Calculations on HfZr2GeO8 (space group P2/m) with SevenNet-l3i5 (machine-learned potential) yield a formation energy from the elements of -2.89 eV atom⁻¹.

With DFT-PBE, we obtain for MgHgO2 (space group P3m1) (remark: doubtful: it includes the strain energy of another functional's geometry) a formation energy from the elements of -1.47 eV atom⁻¹.

Calculations on InGaAl3As5 (space group Cm) with DFT-PBE (remark: doubtful: it includes the strain energy of another functional's geometry) yield a formation energy from the elements of -0.39 eV atom⁻¹.

With DFT-PBEsol, we obtain for Li4Zn2SiGeO8 (space group Pm) a formation energy from the elements of -2.13 eV atom⁻¹.